Computed values

r²SCAN gives As substituting for P (site 1 of 3) in Y2Co12P7 (P-6) (1 in 14) (remark: doubtful: the cells may differ in a second way, such as a distortion that only some of them made, so their differences needn't come from the stated change) a cell length a of 8.968 Å, a lattice parameter c of 3.582 Å and a relative change in volume per atom of 0.039 %.

GGA-PBEsol predicts that Si substituting for Ge (site 7 of 7) in SnGe7 (Imm2) (1 in 28) has a density of states within about 0.4 eV of the Fermi energy of 0.088 states/eV per atom.

r²SCAN predicts that a neutral vacancy on the Sc sublattice (site 3 of 3) in Sc₅SiS₅ (C2/m) (calculated in a cell of 44 atoms) has an average outward movement of the atoms coordinating the defect site of 0.040 Å and a maximum atomic displacement in the host lattice of 0.144 Å.

r²SCAN gives BaCoNiP₂(1 0 0) surface (I4̄m2) (5.7-Å-thick slab) a specific surface energy of 1.02 J/m2.

r²SCAN+SOC gives CsTlTe(112̄0) surface (P3m1) (7.5-Å-thick slab) a theoretical band gap of 1.20 eV.

r²SCAN+rVV10 predicts that Se substituting for O (3-fold site) in Na2MnTeO6 (R3) (1 in 24) (remark: doubtful: it includes the strain energy of another functional's geometry) has a substitutional energy of 3.59 eV.

r²SCAN predicts that Sn₄OF₆(0 0 1) surface (P2₁2₁2₁) (8.0-Å-thick slab) has an EA of 2.05 eV.

HSE06 predicts that a Ga atom occupying a Sn lattice site (site 1 of 2) in SrCaSn₂Te₄ (P2/m) (site fraction 1/8) has a theoretical highest occupied to lowest unoccupied eigenvalue gap of 0.000 eV.

WC predicts that In₃Au (Fm3̄m) has a mean atomic volume of 23.0 Å³/atom.

GGA-PBEsol predicts that Sc substituting for W in triclinic CuWO4 (P-1) (1 in 4) (remark: not the ground state; doubtful: the moment doesn't fit the electron count, so bands are partly filled on this k-mesh) has a density of states within about 0.4 eV of the Fermi energy of 0.319 states/eV per atom, an electron spin polarization in an energy window around EF of -13.29 %, a total spin magnetic moment of the cell of 2.24 μ_B and a highest spin moment of any atom of 0.765 μ_B.

r²SCAN predicts that CdHg₆SeS₆ (Imm2) has a ΔHf of -0.31 eV atom⁻¹.

GGA-PBEsol predicts that Ir₄Al (I4/m) has a bulk modulus B of 318 GPa.

r²SCAN predicts that Pd₂CuSn (Pmmm) has a theoretical band gap of 0.00 eV.

HSE06 predicts that SrCaAg₂As₂(112̄0) surface (P3̄m1) (6.7-Å-thick slab) has a theoretical direct gap Eg,dir of 0.468 eV.

GGA-PBEsol predicts that Sr₄PSbICl (P2/m) has a G_VRH of 14.85 GPa, an isotropic Young's modulus in the Voigt–Reuss–Hill (VRH) scheme of 37.77 GPa, an ω_max(Γ) of the simulation cell of 219.2 1/cm, a ν_VRH of 0.272, a longitudinal wave speed cL in a polycrystal of 3.431 km/s and a S-wave velocity of the polycrystalline material of 1.920 km/s.

rev-vdW-DF2 gives zinc silicate-V (remark: doubtful: it includes the strain energy of another functional's geometry) a ΔHf of -2.10 eV atom⁻¹. Measurements on Zn2SiO4 (willemite, R-3) find a formation enthalpy of -1645 kJ/mol, or -2.4352 eV/atom (298 K).

HSE06 predicts that a neutral Sc self-interstitial in Sc₃Cu₆Ga₅ (C2/m) (calculated in a cell of 28 atoms) has a density of states within about 0.4 eV of the Fermi energy of 0.332 states/eV per atom.

HSE06 predicts that a substitutional Al atom in α-bismuth (site fraction 1/32) (remark: doubtful: it includes the strain energy of another functional's geometry) has a substitutional energy of 0.90 eV.

GGA-PBEsol predicts that MgPt₂Al (P4/mmm) has a density of states within about 0.4 eV of the Fermi energy of 0.284 states/eV per atom.

GGA-PBEsol predicts that SrYSe₂F(1 0 1) surface (P4/nmm) (7.8-Å-thick slab) has a specific surface energy of 0.59 J/m2.

MACE-MPA-0+D3(BJ) (machine-learned potential) gives a two-dimensional crystal of ordered Hf₀.₆Zr₀.₄Se₂ (C2/m) (2 layers thick) a cleavage energy Ecl of 0.46 J/m2.

r²SCAN+rVV10 predicts that TiVMo₂O₆ (R3) (remark: doubtful) has a highest spin moment of any atom of 1.699 μ_B.

MACE-MPA-0 (machine-learned potential) predicts that Cs2Ga2As2O (C2/m) has a softest optical mode frequency at q = 0 (negative if unstable) of 55.92 1/cm.

r²SCAN gives W₃SiGe₅ (C2) a ΔHf of 0.16 eV atom⁻¹.

HSE06 predicts that In₂Ga₃AsSb₄ (Imm2) has a theoretical direct gap Eg,dir of 0.309 eV and a hole conductivity effective mass (directional harmonic mean) of 0.056 m_e.

HSE06 predicts that SrLa₂S₂F₄(1 0 0) surface (I4/mmm) (6.0-Å-thick slab) has a VBM depth below vacuum of 5.00 eV.

GGA-PBEsol predicts that a neutral Mg-on-Pd antisite (site 3 of 4) in Ca3MgPd8 (Cm) (36-atom cell) has a density of states within about 0.4 eV of the Fermi energy of 0.502 states/eV per atom.

PET-OMAD-S (machine-learned potential) predicts that a Li atom occupying an Ag lattice site in Ba₃Ag₂ (R3̄) (site fraction 1/12) has a substitutional energy of 0.55 eV.

GGA-PBEsol predicts that a Cd atom occupying a Mn lattice site (site 2 of 2) in Mn₃CuAl₄ (P4/mmm) (site fraction 1/12) has a cell length a of 2.772 Å, a lattice parameter c of 13.57 Å, a ⟨dNN⟩ (dopant site, 12-fold coordination) of 2.733 Å and a relative change in volume per atom of 2.257 %.

GGA-PBEsol predicts that HfAuZn₄ (P6/mmm) has a softest optical mode frequency at q = 0 (negative if unstable) of 67.99 1/cm.

GGA-PBEsol gives a neutral Cu interstitial in In₄Al₄As₃Sb₅ (Cm) (vs. pure elements, 32 atoms/cell) a formation enthalpy of 1.39 eV.

optB88-vdW gives SrPdF₆(112̄0) surface (R3̄m) (14.5-Å-thick slab) (remark: doubtful: it includes the strain energy of another functional's geometry) a specific surface energy of 0.39 J/m2.